| formula | symmetry | system | functional | remark | result |
|---|---|---|---|---|---|
| self-supporting (101)-cut sheet of tetragonal anatase (I41/amd) TiO2 made up of 4 layers of cations | - | under +2% biaxial strain, clean surfaces | HSE06 on r²SCAN+rVV10 geometries | this method missed its lab check; the k-mesh can miss a band edge | ionisation energy from the bulk band edge (mean of both faces) 8.57 eV |
| Sc3Ni4Ge4 | Immm, no. 71 | crystal structure from r²SCAN, cell edges a, b, c in order of increasing length | PBEsol + Boltzmann transport with a constant mean free path | not checked against measurements | relative resistivity change in a transverse magnetic field (orbital effect, averaged over three axes, B times mean free path of 100 T nm) 2.9 %; relative resistivity change in a transverse magnetic field (orbital effect, averaged over three axes, B times mean free path of 1000 T nm) 66 %; ordinary (orbital) longitudinal magnetoresistance averaged over three axes at a field–mean-free-path product of 100 T nm 1.4 %; ordinary (orbital) longitudinal magnetoresistance averaged over three axes at a field–mean-free-path product of 1000 T nm 25 % |
| bare m-HfO2(-111) surface | - | N atom (in C6H18HfN3; bonded to 2 C and Hf) of the adsorbed product of the step Hf(NMe2)4 → Hf(NMe2)3* + NMe2*, coverage = 0.76/nm2 | PBEsol ΔSCF on r²SCAN+rVV10 geometries | its lab check passed, but had no case like this; the product may have lower forms | E_B(N 1s) (adsorbate-free surface E_vac = 0, calibrated to one experimental line) 403.15 eV |
| bond cleavage in CNH2* yielding CNH* and H* on the Mo/N-terminated (001) facet of β-phase Mo2N | - | - | optB88-vdW//rev-vdW-DF2 | the same calculation in rev-vdW-DF2 missed its lab check | activation barrier relative to the adsorbed reactant 1.33 eV |
| hydrogenated amorphous silicon carbonitride (SiCN:H) with 39% H (modelled as Si36N22C28H54) | - | reaction Si-CH3 + CH3OH → Si-OCH3 + CH4 of one molecule with one Si-CH3 bond, lowest found in a search over such bonds | r²SCAN+rVV10 | barely checked against measurements; the glass is a bond-switching model; probably about 0.2 eV too low, to judge by coupled cluster on molecules | energy of the transition state with respect to the separated reactants (free molecule and glass) 1.21 eV |
| SiCl2F2(ads) → SiClF2(ads) + Cl(ads) on Si-terminated C54-phase TiSi2(111) | - | - | r²SCAN+rVV10//rev-vdW-DF2 | not checked against measurements | reaction energy at infinite separation of the adsorbed species -0.44 eV |
| SiI3N(CH3)2(ads) → SiI2N(CH3)2(ads) + I(ads) on Si-terminated tetragonal MoSi2(112) | - | - | harmonic transition-state theory on RPBE//rev-vdW-DF2 | the reactant is unbound in this method, so this means little | log10(k_f/s⁻¹) at 200 °C 9.6; log10(k_f/s⁻¹) at 300 °C 10.2; log10(k_f/s⁻¹) at 400 °C 10.6 |
| polar orthorhombic (Pca21) ZrO2 with Ca on 3.12% of the cation sites and compensating vacancies on 1.56% of the O sites | - | (111) film at +2% biaxial strain, one quasi-random Zr31CaO63 cell | DFT (LDA) | not checked against measurements | mean static relative permittivity at constant strain 28.3; κ along the surface normal of the film (static, fixed strain) 29.6; ⟨ε_∞⟩ 5.41; κ along the long axis a (static, fixed strain) 22.9; static dielectric constant along b at fixed strain 29.6; static k value along the polar c axis at fixed strain 32.5 |
| indium gallium zinc oxide | R3m, no. 160 | Nb at the In position | r²SCAN with HSE06 band edges | a further charge may be stable | maximum stable charge state, q_max 2 e; lowest charge state that is stable 0.00 e |
| freestanding Hf0.5Zr0.5O2 membrane with (001) faces and 6 cation layers, derived from the monoclinic P21/c polymorph | - | alternating Hf and Zr planes, 1 HF adsorbed per 27 Å² cell on each surface | one-shot HSE06 on r²SCAN+rVV10 orbitals and geometries | not checked against measurements; sensitive to the arrangement of H; the k-mesh can miss a band edge | bulk-based electron affinity of the surface with the higher vacuum level 3.11 eV; electron affinity measured from the bulk E_C to the lower of the two surface vacuum levels 3.00 eV |
| hydrogen transfer from adsorbed Ta(NH2)Cl4 to the N-terminated ε-TaN(10-11) surface to form adsorbed Ta(NH)Cl4 | - | - | r²SCAN+rVV10//rev-vdW-DF2 | the same calculation in rev-vdW-DF2 missed its lab check; a bond is so stretched that an adsorbate may be little more than its pieces; a lower path, on which other bonds change too, may exist; the barrier may be far too high, as the path may not begin at the reactant's lowest pose | activation barrier relative to the adsorbed reactant 1.50 eV |
| Ru(0001)-p(2×2)-O (θ = 1/4, hcp sites) | - | F atom (bonded to W, and to Ru of the surface; one of 2 alike) of intact adsorbed WF6, coverage = 0.99/nm2 | RPBE ΔSCF on r²SCAN+rVV10 geometries | not checked against measurements; partly dissociated, with a bond stretched by over 18%; a bond of the surface opens | F 1s core-level shift (CLS) from F bound to W in gas-phase WF6 after conversion to the vacuum scale by adding the adsorbate-free surface's work function -4.84 eV |
| wurtzite AlN with Zn on 16.7% of the cation sites and Ti on 16.7% of the cation sites | - | (0001) film at -3% biaxial strain, one quasi-random Al32Zn8Ti8N48 cell, single domain | DFT-r2SCAN | not checked against measurements | elastic modulus C11 379 GPa; elastic modulus C12 174 GPa; elastic modulus C13 128 GPa; elastic modulus C33 381 GPa; elastic modulus C44 83 GPa |
| polar o-ZrO2 with 6.25% of the cations replaced by Ge | - | biaxially strained (-2%) (001) film, single Zr30Ge2O64 SQS, coherent polarization reversal through the tetragonal structure | DFT-r2SCAN | not checked against measurements | polarization reversal barrier 26.2 meV per formula unit; energy difference between the reversed and initial states at fixed dopant positions 10.6 meV per formula unit; P_sp (half the switching charge along c) 49.4 μC/cm² |
| gas-phase electron-impact dissociative ionization e + TaOCl2 → TaOCl⁺ + Cl + 2e | - | - | CCSD(T)//ωB97X-D3(BJ) | not checked against measurements | thermodynamic threshold energy at 0 K 13.14 eV |
| the reaction IrCl3* + H* → IrCl2* + HCl* on Ir(111) | - | - | r²SCAN+rVV10//rev-vdW-DF2 | the same calculation in rev-vdW-DF2 missed its lab check; only an estimate, as no saddle converged | ΔE‡ from the separately adsorbed reactants 1.14 eV |
| 4H-silicon carbide | P63mc, no. 186 | Au at the Si position, h configuration on the Si sublattice, M(q = -2) = 1 μ_B, M(q = -3) = 0 μ_B | DFT-r2SCAN | such barriers missed their lab check, and real ones can be far lower | ΔE_b for electron capture, q = -2 (classical, from potential energy curves along the configuration coordinate) 0.00 eV; electron capture barrier from Marcus theory (initial charge state -2) 0.00 eV |
| SiO2 on 4H-SiC(11-20) | - | O atom (bonded to 2 Si at 1.65 to 1.68 Å with an angle of 121°; 4.9 Å from the defect's centre; 0.7 Å into the amorphous SiO2 from the interface) at an O vacancy (charge 0; 0.6 Å into the amorphous SiO2 from the interface) in a stack | PBEsol ΔSCF on HSE06 geometries | atoms' shifts narrowly missed their lab check; one small model of the interface | ΔBE (O 1s, same atom, with defect minus without) 0.00 eV; contribution of initial-state effects to the oxygen 1s XPS shift compared with the same atom without the defect -0.02 eV; final-state contribution to the O 1s core-level shift relative to the same atom without the defect 0.02 eV |
| SiH(NMe2)3 adsorbed on β-Si3N4(0001) with 6.0 OH and 6.0 NH per nm² | - | 0.67 intact molecules per nm² | ωB97M-V//r²SCAN+rVV10 | not checked against measurements; the surface is metastable, as it has a lower form | binding energy to the surface (negative if bound) -0.94 eV |
| F on O's site in amorphous In-Ga-Zn oxide (In:Ga:Zn = 3:1:1) | - | at an O site originally bonded to Zn at 1.96 Å, Zn at 2.06 Å, In at 2.08 Å, Zn at 2.14 Å | DFT-r2SCAN | a learned potential made the glass; not checked against measurements; one site in one model; the ion has left its site, so it's more like an interstitial near a neutral vacancy; in a larger cell the conduction band may take its electrons | trap depth E_c − E_t (+/-) -0.97 eV |
| single layer of 2H-MoTe2 in vacuum with two adjacent tellurium atoms missing from the same plane | - | - | dielectric-dependent range-separated hybrid r²SCAN | - | highest thermodynamically stable charge state 1 e; stable charge state, min. -2 e |
| methylated amorphous SiO2 (a model of SiOCH), with 2.8 Si-CH3 and 1.4 OH per nm² | - | reaction [C4H9O3P]H* + MoO2Cl2 → [C4H9O3P]MoO2Cl* + HCl at a full inhibitor layer of butylphosphonic acid (bound by BuPO3H2 + OH* → PC4H10O3* + H2O; 0.7 per nm²), 1.45 nm² cell | ωB97M-V//r²SCAN+rVV10 | not checked against measurements; one patch of a glass that a learned potential made; the slab may have a lower form | reaction energy from the separated reactants to the separated products -0.15 eV |
| isolated neutral O–Y atom pair | - | lowest-energy spin-unrestricted solution found | scalar-relativistic r²SCAN | - | difference between the numbers of majority- and minority-spin electrons at 1 Å 1; difference between the numbers of majority- and minority-spin electrons at 1.1 Å 1; difference between the numbers of majority- and minority-spin electrons at 1.2 Å 1; difference between the numbers of majority- and minority-spin electrons at 1.3 Å 1; difference between the numbers of majority- and minority-spin electrons at 1.4 Å 1; difference between the numbers of majority- and minority-spin electrons at 1.5 Å 1 |
| TaSi2 | P6222 | Mn migration by the vacancy mechanism, on Ta's site, paired with a vacancy of Ta | PBEsol on r²SCAN geometries | not checked against measurements | solute–vacancy binding energy (positive = attractive) 0.30 eV |